DFT results

Q: What does r²SCAN give for Pd$_6$Te in No. 166?
A: The calculated band gap is 0.00 eV.

Q: What does G0W0 with spin-orbit coupling give for YBiO$_4$ in No. 13?
A: The calculated band gap is 2.29 eV.

Task: estimate the HSE06 result for NbVO$_4$ in No. 60.
Answer: calculated band gap 1.89 eV

Q: What does HSE06 give for ZnBeGe$_2$N$_4$ in No. 121?
A: The calculated band gap is 3.62 eV.

Task: estimate the r²SCAN result for Nb$_8$Mn in No. 12.
Answer: calculated band gap 0.00 eV

Q: What does G0W0 with spin-orbit coupling give for half-Heusler TaRuSb?
A: The calculated band gap is 0.91 eV.

Task: estimate the r²SCAN result for Pr$_3$Rh$_2$Sn$_2$ in No. 57 (remark: 4f levels left out).
Answer: calculated band gap 0.00 eV

Task: estimate the HSE06 result for Al4C2SeS in R3m.
Answer: calculated band gap 3.29 eV